DFT results

With PET-OMat-S (machine-learned potential), we obtain for LiRhSi2 (P21/m) (remark: doubtful) a bulk modulus of 89 GPa. With DFT-LDA, we obtain for AuAlGeSe4 (I-4) a c13 of 40.05 GPa, a c33 of 67.63 GPa, a c44 of 24.64 GPa, a ν (Hill average) of 0.319, a polycrystalline longitudinal sound velocity of 3.440 km/s and a transverse sound velocity v_t of the polycrystalline aggregate of 1.772 km/s.